Computed values

NiIrMnV [Pmmm, No. 47] / DFT (PBEsol) (remark: doubtful) / lowest zone-center optical phonon frequency (negative if imaginary) 153.7 cm^-1
Ti3CrC4 [R-3m] / SevenNet-0 (machine-learned potential) / lowest zone-center optical phonon frequency (negative if imaginary) 112.7 cm^-1
InZn$_{2}$As$_{2}$ [I4/mmm, No. 139] / DFT (PBEsol) / lowest zone-center optical phonon frequency (negative if imaginary) 28.30 cm^-1
AlPdU [P$\bar{6}$2m, No. 189] / SevenNet-0 (machine-learned potential) / lowest zone-center optical phonon frequency (negative if imaginary) 27.04 cm^-1
Ti4WCo [Cmmm] / EAM (force field) / lowest zone-center optical phonon frequency (negative if imaginary) 61.25 cm^-1
Pt$_{2}$RhIr$_{3}$ [P3m1, No. 156] / MACE-MPA-0 (machine-learned potential) / lowest zone-center optical phonon frequency (negative if imaginary) 18.52 cm^-1
Pd3O8 [R-3] / MACE-MPA-0 (machine-learned potential) / lowest zone-center optical phonon frequency (negative if imaginary) 112.6 cm^-1
Mo$_{2}$Zr Laves phase / MACE-MPA-0 (machine-learned potential) / lowest zone-center optical phonon frequency (negative if imaginary) 109.6 cm^-1
ordered Cd$_{0.6}$Hg$_{0.4}$S [Imm2, No. 44] / DFT (PBEsol) / lowest zone-center optical phonon frequency (negative if imaginary) 24.33 cm^-1
Ni$_{3}$Cu$_{3}$Co [Imm2, No. 44] / PET-OMat-S (machine-learned potential) / lowest zone-center optical phonon frequency (negative if imaginary) 78.53 cm^-1
Ta4Nb5 [P-3m1] / hybrid DFT (HSE06) / lowest zone-center optical phonon frequency (negative if imaginary) 36.79 cm^-1
CoAl2 [Fm-3m] / vdW-DF3-opt1 / lowest zone-center optical phonon frequency (negative if imaginary) 277.3 cm^-1